| crystal | space group | case | functional | remark | result |
|---|---|---|---|---|---|
| Mo | Im3̄m | substitutional V on the Mo site at the maximum of the generalized stacking fault energy (GSFE) curve for 1/2[11̄1] slip on the (110) plane | r²SCAN | not checked against measurements | segregation energy at the site closest to the fault plane (negative = bound) 0.063 eV; minimum segregation energy among sites near the fault, negative if attractive 0.014 eV; Δγ per 1% of sites (dilute random solution estimate) 5.4 mJ/m² |
| Si | P6₃/mmc | Si-site Ge substitution at the I3 (T2) fault lying in the (0001) plane, charge 0 | r2SCAN (VASP) | not checked against measurements | segregation energy at the site closest to the fault plane (negative = bound) -0.005 eV |
| Ru | P6₃/mmc | arsenic on a ruthenium site at a coherent twin boundary (CTB) on (101̄2) | RPBE on r2SCAN geometries | not checked against measurements; the reference site may not be converged | E_seg at the tighter in-plane site of the fault, negative for binding -0.972 eV |
| Al₃Sc | Pm3̄m | palladium on a scandium site at a coherent twin boundary (CTB) on (111), a mirror twin | PBEsol on rescaled r2SCAN geometries (VASP) | not checked against measurements; the reference site may not be converged; a lower structure may be missing | segregation energy at the site closest to the fault plane (negative = bound) -0.062 eV; minimum segregation energy among sites near the fault, negative if attractive -0.235 eV |
| InP | F4̄3m | In-site Si at the (111) ISF, charge +1 | HSE06 on r2SCAN geometries (VASP) | not checked against measurements; uncertain by about 0.005 eV from the potential step across the fault | dopant segregation energy at the site closest to the fault plane, taken from the side of the polar fault with the lower dopant energy, negative values meaning segregation is favored 0.029 eV; minimum segregation energy over sites near the planar fault, for the side of the polar fault on which the defect has the lower energy, negative if bound to the fault -0.009 eV |
| Os | P63/mmc | Mg on Os's site at the I2 stacking fault on (0001) | PBEsol on r2SCAN geometries | not checked against measurements; the reference site may not be converged | segregation energy at the site closest to the fault plane (negative = bound) -0.633 eV |
| GaN | P6₃mc | nitrogen vacancy at the (101̄0) IDB* inversion domain boundary, charge +1 | PBEsol on r2SCAN geometries | not checked against measurements | segregation energy at the site closest to the fault plane (negative = bound) -0.236 eV |
| Cu | Fm-3m | Zn on Cu's site at the coherent twin boundary on (111) | RPBE on r2SCAN geometries | not checked against measurements | segregation energy at the site closest to the fault plane (negative = bound) -0.019 eV |
| AsGa | F4̄3m | substitutional Te on the As site at the (111) extrinsic stacking fault, charge +1 | r2SCAN (VASP) | not checked against measurements; uncertain by about 0.005 eV from the potential step across the fault | dopant segregation energy at the site closest to the fault plane, taken from the side of the polar fault with the lower dopant energy, negative values meaning segregation is favored -0.015 eV; minimum segregation energy over sites near the planar fault, for the side of the polar fault on which the defect has the lower energy, negative if bound to the fault -0.035 eV |
| OZn | P6₃mc | Ga replacing Zn at the I2 fault, (0001) plane,, charge +1 | r²SCAN | not checked against measurements | dopant segregation energy at the site closest to the fault plane, taken from the side of the polar fault with the lower dopant energy, negative values meaning segregation is favored 0.121 eV; minimum segregation energy over sites near the planar fault, for the side of the polar fault on which the defect has the lower energy, negative if bound to the fault 0.001 eV |
| As in place of one Ir atom 0.6 Å below the Si-terminated IrSi(011) surface | - | axes b < a < c, As relaxes off the site | BEEF-vdW on rescaled rev-vdW-DF2 geometries | the same calculation in rev-vdW-DF2 missed its lab check on pure metals; reference state: a whole plane shifted sideways, so it may depend on the slab's size | ΔE_seg (this site minus the equivalent site at 3.5 Å depth) -1.56 eV |
| Al | Fm3̄m | Al-site Cu at the (111) ISF | r2SCAN (VASP) | not checked against measurements | segregation energy at the site closest to the fault plane (negative = bound) 0.036 eV; minimum segregation energy among sites near the fault, negative if attractive -0.013 eV |
| Pt | Fm-3m | Cd on Pt's site at the top of the slip by 1/6[11-2] on (111) | r²SCAN | not checked against measurements | segregation energy at the site closest to the fault plane (negative = bound) -0.106 eV; Δγ per 1% of sites (dilute random solution estimate) -7.0 mJ/m² |
| Rh | Fm3̄m | Rh-site S at the (111) ISF | RPBE on r2SCAN geometries | not checked against measurements; a lower structure may be missing | segregation energy at the site closest to the fault plane (negative = bound) -0.145 eV |
| CSi | P6₃mc | O_Si at the (4,1) SF on (0001), 4H polytype, Zhdanov numbers counted towards the Si face, charge 0 | r2SCAN (VASP) | not checked against measurements | segregation energy E_seg from a hexagonal site in the bulk to the site nearest the stacking-fault plane (negative values indicate attraction) 0.007 eV; E_seg (lowest-energy site near the SF vs. bulk h site, negative = bound) -0.011 eV |
| Ni-terminated δ-Ni₂Si(100) with Sb substituted for one Ni atom 0.7 Å below the surface | - | axes b < a < c, Sb relaxes off the site | RPBE on rescaled rev-vdW-DF2 geometries | the same calculation in rev-vdW-DF2 missed its lab check on pure metals; reference state: a host atom moved far off its site; reference state: metastable, as a structure with a displaced host atom lies lower | ΔE_seg (this site minus the equivalent site at 3.8 Å depth) -2.94 eV |
| GaSb | F-43m | Zn on Ga's site at the intrinsic stacking fault on (111), charge -1 | PBEsol on r2SCAN geometries | not checked against measurements | dopant segregation energy at the site closest to the fault plane, taken from the side of the polar fault with the lower dopant energy, negative values meaning segregation is favored 0.030 eV; minimum segregation energy over sites near the planar fault, for the side of the polar fault on which the defect has the lower energy, negative if bound to the fault 0.015 eV |
| substitutional O at a top-layer Si site of the Si-terminated CoSi₂(111) surface | - | O relaxes off the site | RPBE on rescaled rev-vdW-DF2 geometries | the same calculation in rev-vdW-DF2 missed its lab check on pure metals; the thin clean slab is slightly more stable with its upper planes slid; reference state: in this small cell a structure with slid planes lies lower | ΔE_seg (this site minus the equivalent site at 6.1 Å depth) -1.41 eV |
| InN | P63mc | Al on In's site at the I2 stacking fault on (0001), charge 0 | HSE06 on r2SCAN geometries | not checked against measurements | segregation energy at the site closest to the fault plane (negative = bound) 0.036 eV; minimum segregation energy among sites near the fault, negative if attractive 0.001 eV |
| Ge | Fd-3m | interstitial Cr at the extrinsic stacking fault on (111), charge +1 | HSE06 on r2SCAN geometries (VASP) | not checked against measurements | minimum segregation energy over sites in or beside the fault (negative for attraction) -0.112 eV |
| Ru_Co defect 0.1 Å beneath the Co/Si-terminated (100) surface of CoSi | - | - | BEEF-vdW on rescaled rev-vdW-DF2 geometries | the same calculation in rev-vdW-DF2 missed its lab check on pure metals | ΔE_seg (this site minus the equivalent site at 4.3 Å depth) -0.37 eV |
| Ta | Im3̄m | In_Ta at the unstable stacking fault along the 1/2[11̄1] slip path on (110) | RPBE on r2SCAN geometries | not checked against measurements | segregation energy at the site closest to the fault plane (negative = bound) -0.007 eV |
| CdTe | F4̄3m | Te vacancy at the coherent (111) twin boundary, a rotation twin, charge 0 | PBEsol on r2SCAN geometries | not checked against measurements; the reference site may not be converged | segregation energy at the site closest to the fault plane (negative = bound) -0.078 eV |
| substitutional W at a top-layer Sc site of the Sc-terminated ScSi(010) surface | - | axes c < a < b | r2SCAN+rVV10 on rescaled rev-vdW-DF2 geometries | the same calculation in rev-vdW-DF2 missed its lab check on pure metals; reference state: run without spin, though it may be magnetic | ΔE_seg (this site minus the equivalent site at 4.8 Å depth) 0.49 eV |